HSE06 run on monoclinic Sc6Ge2PTe3 [C2/m, #12], (010) face, 11.8 Å thick film (remark: doubtful: it includes the strain energy of another functional's geometry) finished: surface energy = 1.26 J/m2
LDA run on Li2TeS3 [P21/c], (001) surface, 3.8 Å film (remark: doubtful: it includes the strain energy of another functional's geometry) finished: surface energy = 0.43 J/m2
GGA-PBEsol run on monoclinic SnPb3SSe3 [Cm, #8], (010) face, 10.6 Å thick film finished: surface energy = 0.44 J/m2
r2SCAN+D3(BJ) run on orthorhombic CuNaF3 [Pnma, #62], (100) face, 8.3 Å thick film (remark: doubtful: it includes the strain energy of another functional's geometry) finished: surface energy = 0.51 J/m2
r2SCAN+SOC run on Rb2LiAlF6 [P-3m1], (11-20) surface, 11.7 Å film (remark: doubtful: it includes the strain energy of another functional's geometry) finished: surface energy = 0.33 J/m2
r²SCAN run on orthorhombic Sn2Cu2La3 [Immm, #71], (100) face, 4.4 Å thick film finished: surface energy = 1.02 J/m2
SevenNet-0 (machine-learned potential) run on hexagonal Al3RuTa2 [P6_3/mmc, #194], (10-10) face, 13.3 Å thick film finished: surface energy = 1.68 J/m2
r²SCAN run on ScNiCu [I4mm], (110) surface, 11.3 Å film finished: surface energy = 1.34 J/m2
PET-OMAD-S (machine-learned potential) run on CdZn2STe2 [I-4m2], (100) surface, 6.3 Å film finished: surface energy = 0.31 J/m2
GGA-PBEsol run on hexagonal AlRbPH [P6_3mc, #186], (11-20) face, 7.9 Å thick film finished: surface energy = 0.53 J/m2
HSE06 run on orthorhombic PbSr2 [Pnma, #62], (110) face, 9.1 Å thick film (remark: doubtful: it includes the strain energy of another functional's geometry) finished: surface energy = 0.59 J/m2
r2SCAN+SOC run on rhombohedral ScCaSe2 [R-3m, #166], (10-10) face, 6.8 Å thick film (remark: doubtful: it includes the strain energy of another functional's geometry) finished: surface energy = 1.08 J/m2